First-principles data

formula	case	functional	remark	result
methylated amorphous SiO2 (a model of SiOCH), with 2.8 Si-CH3 and 1.4 OH per nm²	H2 adsorbed on a full inhibitor layer of methanesulfonic acid (bound by MeSO3H + OH* → CH3SO3* + H2O; 0.7 per nm²), 1.45 nm² cell	transition-state theory on optB88-vdW//r²SCAN+rVV10	r2SCAN+rVV10 missed its lab check on layers' densities and losses; one patch of a glass that a learned potential made; the slab may have a lower form	Arrhenius activation energy of molecular desorption (250 °C) 0.05 eV; log10 of the rate constant of molecular desorption in s⁻¹ (150 °C) 11.4; log10 of the rate constant of molecular desorption in s⁻¹ (250 °C) 11.5; log10 of the rate constant of molecular desorption in s⁻¹ (350 °C) 11.6; log10 of the rate constant of molecular desorption in s⁻¹ (450 °C) 11.6
bare (110) face of tungsten	tetrakis(dimethylamido)hafnium adsorbed on a full inhibitor layer of butanethiol (bound by BuSH → C4H9* + S* + ½ H2; 2.7 per nm²), less one molecule per cell,, A = 1.48 nm² per cell	transition-state theory on optB88-vdW//r²SCAN+rVV10	not checked against measurements; the inhibitors move aside, over an unknown barrier; with estimated vibrations	Arrhenius activation energy of molecular desorption (250 °C) 1.41 eV; log10 of the rate constant of molecular desorption in s⁻¹ (150 °C) 6.8; log10 of the rate constant of molecular desorption in s⁻¹ (250 °C) 10.1; log10 of the rate constant of molecular desorption in s⁻¹ (350 °C) 12.2
bare Ru(0001)	tetrakis(dimethylamido)hafnium adsorbed on a full inhibitor layer of N,N-dimethylaniline (bound by PhNMe2 → C8H10N* + ½ H2; 1.9 per nm²), less one molecule per cell,, 1.57 nm² cell	transition-state theory on optB88-vdW//r²SCAN+rVV10	not checked against measurements; with estimated vibrations	Arrhenius activation energy of molecular desorption (250 °C) 2.08 eV; log10 of the rate constant of molecular desorption in s⁻¹ (150 °C) -1.2; log10 of the rate constant of molecular desorption in s⁻¹ (250 °C) 3.5; log10 of the rate constant of molecular desorption in s⁻¹ (350 °C) 6.7
amorphous TiO₂ with 4.1 OH/nm²	TiCl4 adsorbed, A = 1.46 nm² per cell	transition-state theory on optB88-vdW//r²SCAN+rVV10	not checked against measurements; one patch of a glass that a learned potential made; the adsorbed molecule has a nearly broken bond	Arrhenius activation energy of molecular desorption (250 °C) 1.31 eV; log10 of the rate constant of molecular desorption in s⁻¹ (150 °C) 2.0; log10 of the rate constant of molecular desorption in s⁻¹ (250 °C) 5.0; log10 of the rate constant of molecular desorption in s⁻¹ (350 °C) 7.0; log10 of the rate constant of molecular desorption in s⁻¹ (450 °C) 8.4
bare amorphous Al2O3	methoxo(methyl)bis(methylcyclopentadienyl)hafnium adsorbed, 1.11 nm² cell	transition-state theory on optB88-vdW//r²SCAN+rVV10	not checked against measurements; one patch of a glass that a learned potential made; the adsorbed molecule has a nearly broken bond	Arrhenius activation energy of molecular desorption (250 °C) 2.72 eV; log10 of the rate constant of molecular desorption in s⁻¹ (150 °C) -11.6; log10 of the rate constant of molecular desorption in s⁻¹ (250 °C) -5.3; log10 of the rate constant of molecular desorption in s⁻¹ (350 °C) -1.2; log10 of the rate constant of molecular desorption in s⁻¹ (450 °C) 1.8
amorphous HfO₂ with 6.7 OH/nm²	tetrakis(dimethylamido)hafnium adsorbed on a full inhibitor layer of acetylacetone (enol) (bound by Hacac + OH* → C5H7O2* + H2O; 3.3 per nm²), less one molecule per cell,, A = 1.19 nm² per cell	transition-state theory on optB88-vdW//r²SCAN+rVV10	not checked against measurements; one patch of a glass that a learned potential made; with estimated vibrations	Arrhenius activation energy of molecular desorption (250 °C) 0.88 eV; log10 of the rate constant of molecular desorption in s⁻¹ (150 °C) 8.6; log10 of the rate constant of molecular desorption in s⁻¹ (250 °C) 10.6; log10 of the rate constant of molecular desorption in s⁻¹ (350 °C) 12.0
monoclinic ZrO₂(1̄11), hydroxylated (4.5 bridging OH per nm²)	tetrakis(dimethylamido)molybdenum adsorbed, A = 1.33 nm² per cell	transition-state theory on optB88-vdW//r²SCAN+rVV10	not checked against measurements; includes a rearrangement of the surface	Arrhenius activation energy of molecular desorption (250 °C) 1.21 eV; log10 of the rate constant of molecular desorption in s⁻¹ (150 °C) 8.0; log10 of the rate constant of molecular desorption in s⁻¹ (250 °C) 10.8; log10 of the rate constant of molecular desorption in s⁻¹ (350 °C) 12.6
bare TiN(100) slab	bis(ethylcyclopentadienyl)ruthenium adsorbed on a full inhibitor layer of pyridine (bound by pyridine → C5H4N* + ½ H2; 4.5 per nm²), A = 1.78 nm² per cell	transition-state theory on r²SCAN+rVV10	not checked against measurements; with estimated vibrations	Arrhenius activation energy of molecular desorption (250 °C) 0.59 eV; log10 of the prefactor of molecular desorption in s⁻¹ (250 °C) 18.2; log10 of the rate constant of molecular desorption in s⁻¹ (150 °C) 11.2; log10 of the rate constant of molecular desorption in s⁻¹ (250 °C) 12.6
a-Si₃N₄ with 4.3 NH₂/nm² and 4.3 NH/nm²	tricarbonyl(2,3-dimethylbutadiene)ruthenium adsorbed, A = 1.16 nm² per cell	transition-state theory on HSE06-D3(BJ)//r²SCAN+rVV10	not checked against measurements; one patch of a glass that a learned potential made; the slab has a lower form	Arrhenius activation energy of molecular desorption (250 °C) 0.78 eV; log10 of the rate constant of molecular desorption in s⁻¹ (150 °C) 8.6; log10 of the rate constant of molecular desorption in s⁻¹ (250 °C) 10.4; log10 of the rate constant of molecular desorption in s⁻¹ (350 °C) 11.6; log10 of the rate constant of molecular desorption in s⁻¹ (450 °C) 12.5
AlN(0001), with NH2 on three in four of the top Al atoms and NH3 on the rest	bis(cyclopentadienyl)dihydridomolybdenum adsorbed, 1.00 nm² cell	transition-state theory on HSE06-D3(BJ)//r²SCAN+rVV10	not checked against measurements; the polar slab has an unscreened field	Arrhenius activation energy of molecular desorption (250 °C) 0.63 eV; log10 of the rate constant of molecular desorption in s⁻¹ (150 °C) 9.4; log10 of the rate constant of molecular desorption in s⁻¹ (250 °C) 10.8; log10 of the rate constant of molecular desorption in s⁻¹ (350 °C) 11.8; log10 of the rate constant of molecular desorption in s⁻¹ (450 °C) 12.5
bare (100) face of copper	HfCl4 adsorbed on a full inhibitor layer of (dimethylamino)trimethylsilane (bound by SiMe3(NMe2) → SiC5H14N* + ½ H2; 2.0 per nm²), less one molecule per cell,, A = 1.01 nm² per cell	transition-state theory on r²SCAN+rVV10	not checked against measurements; with estimated vibrations	Arrhenius activation energy of molecular desorption (250 °C) 1.81 eV; log10 of the prefactor of molecular desorption in s⁻¹ (250 °C) 16.6; log10 of the rate constant of molecular desorption in s⁻¹ (150 °C) -5.0; log10 of the rate constant of molecular desorption in s⁻¹ (250 °C) -0.8; log10 of the rate constant of molecular desorption in s⁻¹ (350 °C) 2.0